Computed values

crystal	symmetry	functional	result
olivine-type NaSmGeO₄	-	a fit to the RPA's screening (on r2SCAN's bands)	inverse screening length 1.33 Å⁻¹
(102) CuZn₂AlS₄ surface	I4̄2m	r2SCAN+rVV10	surface energy γ 0.78 J m-2